ordered Ti3Mo0.5W0.5Co2 (I4/mmm) was studied in SCAN (remark: doubtful: it includes the strain energy of another functional's geometry), where its energy of mixing from Ti3WCo2 and Ti3MoCo2 in the P4/mmm structure equals 0.456 meV/atom.